Simulation summary

r2SCAN+rVV10 predicts that polar orthorhombic (Pca21) HfO2 with Gd on 12.5% of the cation sites and compensating vacancies on 3.12% of the O sites ((001) film at -2% biaxial strain, one quasi-random Hf28Gd4O62 cell, single domain, axis 1 the long one and 3 along the polarization as counted from fluorite) (remark: not checked against measurements; functionals disagree widely) has a piezoelectric stress coefficient e33 of -0.51 C m⁻².

r2SCAN meta-GGA gives polar orthorhombic (Pca21) ZrO2 with Cr on 18.8% of the cation sites and compensating vacancies on 4.69% of the O sites (stress-free, one quasi-random Zr26Cr6O61 cell, single domain, axis 1 the long one and 3 along the polarization as counted from fluorite) (remark: not checked against measurements; the polar phase is strongly distorted) a piezoelectric stress coefficient e33 of -1.52 C m⁻², a piezoelectric stress coefficient e31 of -0.53 C m⁻², a piezoelectric stress coefficient e32 of -0.82 C m⁻², a piezoelectric stress coefficient e15 of -0.04 C m⁻² and a piezoelectric stress coefficient e24 of 0.60 C m⁻².

r2SCAN meta-GGA gives vacancy-compensated In-doped Pca2₁ ZrO2, In on 6.25% of cation sites and vacancies on 1.56% of O sites (biaxially strained (-2%) (001) film, one Zr30In2O63 special quasi-random supercell, monodomain state, direction 1 the long axis and direction 3 the polar axis, with P measured from fluorite) (remark: not checked against measurements; functionals disagree widely) a piezoelectric stress coefficient e33 of -0.53 C m⁻².

HSE06 hybrid DFT gives wurtzite GaN with 25% Sc on the cation sublattice, the Sc atoms occupying only every other basal plane (no applied stress or strain, Ga36Sc12N48 cell, mono-domain) (remark: not checked against measurements) a piezoelectric stress coefficient e33 of 1.15 C m⁻², a piezoelectric stress coefficient e31 of -0.41 C m⁻², a piezoelectric stress coefficient e15 of -0.29 C m⁻² and a substrate-clamped piezoelectric coefficient (e31,f) of -0.86 C m⁻².

DFT (PBEsol) gives vacancy-compensated Sc-doped Pca2₁ ZrO2, Sc on 12.5% of cation sites and vacancies on 3.12% of O sites (zero external stress, one Zr28Sc4O62 SQS supercell, one domain, index 1 for the long axis and 3 for the polar axis, pointing along P relative to fluorite) (remark: not checked against measurements; functionals disagree widely) a piezoelectric stress coefficient e33 of -0.19 C m⁻².

r2SCAN meta-GGA gives GaN (wurtzite), In content 33.3% of cation sites ((0001) film, -3% epitaxial strain, one Ga32In16N48 SQS supercell, single-domain state) (remark: not checked against measurements) a piezoelectric stress coefficient e33 of 0.54 C m⁻², a piezoelectric stress coefficient e31 of -0.76 C m⁻², a piezoelectric stress coefficient e15 of -0.51 C m⁻² and a substrate-clamped piezoelectric coefficient (e31,f) of -0.91 C m⁻².

HSE06 hybrid DFT gives polar orthorhombic HfO2 with Sn substituting for 6.25% of the cations (zero external stress, one Hf30Sn2O64 SQS supercell, one domain, index 1 for the long axis and 3 for the polar axis, pointing along P relative to fluorite) (remark: not checked against measurements) a piezoelectric stress coefficient e33 of -1.76 C m⁻², a piezoelectric stress coefficient e31 of -2.74 C m⁻², a piezoelectric stress coefficient e32 of -1.71 C m⁻², a piezoelectric stress coefficient e15 of -0.46 C m⁻² and a piezoelectric stress coefficient e24 of 0.43 C m⁻².

r2SCAN+rVV10 gives wurtzite-type AlN with indium substituted on 12.5% and gadolinium on 12.5% of the cation sites (stress-free, Al36In6Gd6N48 SQS supercell, one configuration, monodomain) (remark: not checked against measurements) a piezoelectric stress coefficient e33 of 1.59 C m⁻², a piezoelectric stress coefficient e31 of -0.66 C m⁻², a piezoelectric stress coefficient e15 of -0.41 C m⁻² and a substrate-clamped piezoelectric coefficient (e31,f) of -1.27 C m⁻².

DFT (PBEsol) gives wurtzite Al0.67Sc0.33N with Zn on 2.08% of the cation sites and Ti on 2.08% of the cation sites (stress-free, one quasi-random Al30Sc16TiZnN48 cell, single domain) (remark: not checked against measurements) a piezoelectric stress coefficient e33 of 2.85 C m⁻², a piezoelectric stress coefficient e31 of -0.76 C m⁻², a piezoelectric stress coefficient e15 of -0.24 C m⁻² and a substrate-clamped piezoelectric coefficient (e31,f) of -2.90 C m⁻².

r2SCAN meta-GGA gives wurtzite-type AlN with magnesium substituted on 8.33% and silicon on 8.33% of the cation sites ((0001) film, -3% epitaxial strain, one Al40Mg4Si4N48 SQS supercell, single-domain state) (remark: not checked against measurements) a piezoelectric stress coefficient e33 of 0.94 C m⁻², a piezoelectric stress coefficient e31 of -0.75 C m⁻², a piezoelectric stress coefficient e15 of -0.53 C m⁻² and a substrate-clamped piezoelectric coefficient (e31,f) of -0.98 C m⁻².

r2SCAN+rVV10 predicts that Hf0.5Zr0.5O2 (Pca2₁) (biaxially strained (-1%) (011) film, one Hf16Zr16O64 special quasi-random supercell, monodomain state, direction 1 the long axis and direction 3 the polar axis, with P measured from fluorite) (remark: not checked against measurements) has a piezoelectric stress coefficient e33 of -1.51 C m⁻², a piezoelectric stress coefficient e31 of -1.26 C m⁻², a piezoelectric stress coefficient e32 of -1.54 C m⁻², a piezoelectric stress coefficient e15 of -0.14 C m⁻² and a piezoelectric stress coefficient e24 of 0.75 C m⁻².

r2SCAN+rVV10 gives wurtzite-type AlN with zinc substituted on 8.33% and titanium on 8.33% of the cation sites ((0001) film, -1% epitaxial strain, one Al40Zn4Ti4N48 SQS supercell, single-domain state) (remark: not checked against measurements) a piezoelectric stress coefficient e33 of 1.51 C m⁻², a piezoelectric stress coefficient e31 of -0.65 C m⁻², a piezoelectric stress coefficient e15 of -0.33 C m⁻² and a substrate-clamped piezoelectric coefficient (e31,f) of -1.15 C m⁻².

r2SCAN meta-GGA predicts that wurtzite GaN with Be on 8.33% of the cation sites and Ti on 8.33% of the cation sites (stress-free, one quasi-random Ga40Be4Ti4N48 cell, single domain) (remark: not checked against measurements) has a piezoelectric stress coefficient e33 of 0.70 C m⁻², a piezoelectric stress coefficient e31 of -0.31 C m⁻², a piezoelectric stress coefficient e15 of -0.19 C m⁻² and a substrate-clamped piezoelectric coefficient (e31,f) of -0.51 C m⁻².

DFT-LDA gives wurtzite-type AlN with calcium substituted on 8.33% and zirconium on 8.33% of the cation sites ((0001) film, 0% epitaxial strain, one Al40Ca4Zr4N48 SQS supercell, single-domain state) (remark: not checked against measurements) a piezoelectric stress coefficient e33 of 1.93 C m⁻², a piezoelectric stress coefficient e31 of -0.72 C m⁻², a piezoelectric stress coefficient e15 of -0.40 C m⁻² and a substrate-clamped piezoelectric coefficient (e31,f) of -1.59 C m⁻².

r2SCAN meta-GGA gives vacancy-compensated Sr-doped Pca2₁ Hf0.5Zr0.5O2, Sr on 6.25% of cation sites and vacancies on 3.12% of O sites (biaxially strained (0%) (001) film, one Hf15Zr15Sr2O62 special quasi-random supercell, monodomain state, direction 1 the long axis and direction 3 the polar axis, with P measured from fluorite) (remark: not checked against measurements) a piezoelectric stress coefficient e33 of -1.29 C m⁻², a piezoelectric stress coefficient e31 of -1.43 C m⁻², a piezoelectric stress coefficient e32 of -1.83 C m⁻², a piezoelectric stress coefficient e15 of -0.38 C m⁻² and a piezoelectric stress coefficient e24 of 0.52 C m⁻².

r2SCAN+rVV10 predicts that wurtzite-type AlN with zinc substituted on 8.33% and tin on 8.33% of the cation sites (stress-free, Al40Zn4Sn4N48 SQS supercell, one configuration, monodomain) (remark: not checked against measurements) has a piezoelectric stress coefficient e33 of 1.57 C m⁻², a piezoelectric stress coefficient e31 of -0.63 C m⁻², a piezoelectric stress coefficient e15 of -0.36 C m⁻² and a substrate-clamped piezoelectric coefficient (e31,f) of -1.10 C m⁻².

DFT-LDA gives In,Nb-codoped polar orthorhombic HfO2 (Pca2₁) with 3.12% In and 3.12% Nb on the cation sites (zero external stress, one Hf30InNbO64 SQS supercell, one domain, index 1 for the long axis and 3 for the polar axis, pointing along P relative to fluorite) (remark: not checked against measurements) a piezoelectric stress coefficient e33 of -1.47 C m⁻², a piezoelectric stress coefficient e31 of -1.39 C m⁻², a piezoelectric stress coefficient e32 of -1.37 C m⁻², a piezoelectric stress coefficient e15 of -0.17 C m⁻² and a piezoelectric stress coefficient e24 of 0.71 C m⁻².

r2SCAN meta-GGA predicts that wurtzite-type GaN with magnesium substituted on 16.7% and titanium on 16.7% of the cation sites ((0001) film, -2% epitaxial strain, one Ga32Mg8Ti8N48 SQS supercell, single-domain state) (remark: not checked against measurements) has a piezoelectric stress coefficient e33 of 0.67 C m⁻², a piezoelectric stress coefficient e31 of -0.56 C m⁻², a piezoelectric stress coefficient e15 of -0.33 C m⁻² and a substrate-clamped piezoelectric coefficient (e31,f) of -0.79 C m⁻².

r2SCAN meta-GGA gives vacancy-compensated Y-doped Pca2₁ HfO2, Y on 18.8% of cation sites and vacancies on 4.69% of O sites (zero external stress, one Hf26Y6O61 SQS supercell, one domain, index 1 for the long axis and 3 for the polar axis, pointing along P relative to fluorite) (remark: not checked against measurements; the polar phase is strongly distorted) a piezoelectric stress coefficient e33 of -0.11 C m⁻², a piezoelectric stress coefficient e31 of 0.18 C m⁻², a piezoelectric stress coefficient e32 of -0.17 C m⁻², a piezoelectric stress coefficient e15 of 0.22 C m⁻² and a piezoelectric stress coefficient e24 of 0.64 C m⁻².

r2SCAN meta-GGA predicts that ZnO (wurtzite), Be content 25% of cation sites ((0001) film, +1% epitaxial strain, one Zn36Be12O48 SQS supercell, single-domain state) (remark: not checked against measurements) has a piezoelectric stress coefficient e33 of 1.25 C m⁻², a piezoelectric stress coefficient e31 of -0.47 C m⁻², a piezoelectric stress coefficient e15 of -0.35 C m⁻² and a substrate-clamped piezoelectric coefficient (e31,f) of -1.05 C m⁻².

r2SCAN+rVV10 gives wurtzite-type Al0.75Sc0.25N with magnesium substituted on 2.08% and silicon on 2.08% of the cation sites (stress-free, Al34Sc12SiMgN48 SQS supercell, one configuration, monodomain) (remark: not checked against measurements) a piezoelectric stress coefficient e33 of 2.17 C m⁻², a piezoelectric stress coefficient e31 of -0.70 C m⁻², a piezoelectric stress coefficient e15 of -0.28 C m⁻² and a substrate-clamped piezoelectric coefficient (e31,f) of -1.81 C m⁻².

HSE06 hybrid DFT gives layer-ordered wurtzite ZnO with Mg on 25% of cation sites, filling one basal plane after the next adjacent one (no applied stress or strain, Zn36Mg12O48 cell, mono-domain) (remark: not checked against measurements) a piezoelectric stress coefficient e33 of 1.29 C m⁻², a piezoelectric stress coefficient e31 of -0.56 C m⁻², a piezoelectric stress coefficient e15 of -0.43 C m⁻² and a substrate-clamped piezoelectric coefficient (e31,f) of -1.20 C m⁻².

DFT (PBEsol) gives wurtzite-type GaN with calcium substituted on 8.33% and hafnium on 8.33% of the cation sites ((0001) film, -2% epitaxial strain, one Ga40Ca4Hf4N48 SQS supercell, single-domain state) (remark: not checked against measurements) a piezoelectric stress coefficient e33 of 0.71 C m⁻², a piezoelectric stress coefficient e31 of -0.59 C m⁻², a piezoelectric stress coefficient e15 of -0.43 C m⁻² and a substrate-clamped piezoelectric coefficient (e31,f) of -0.84 C m⁻².

r2SCAN+rVV10 predicts that Pca2_1 ZrO2:(Ga,Sc) with 3.12% Ga and 3.12% Sc on the cation sublattice and 1.56% charge-compensating V_O on the O sublattice (zero external stress, one Zr30GaScO63 SQS supercell, one domain, index 1 for the long axis and 3 for the polar axis, pointing along P relative to fluorite) (remark: not checked against measurements) has a piezoelectric stress coefficient e33 of -1.39 C m⁻², a piezoelectric stress coefficient e31 of -1.37 C m⁻², a piezoelectric stress coefficient e32 of -1.76 C m⁻², a piezoelectric stress coefficient e15 of -0.20 C m⁻² and a piezoelectric stress coefficient e24 of 0.76 C m⁻².